Simulation summary

DFT-r2SCAN predicts that dolomite-type B$_2$BaO$_6$Sn has a bulk elastic modulus of 108 GPa.
DFT-r2SCAN predicts that L12 Pd$_3$Y has a bulk elastic modulus of 138 GPa.
r²SCAN+rVV10 gives F$_6$InSiTl (P3m1) a bulk elastic modulus of 33 GPa.
DFT-r2SCAN predicts that B$_2$CCo$_2$Gd (I4/mmm) has a bulk elastic modulus of 185 GPa.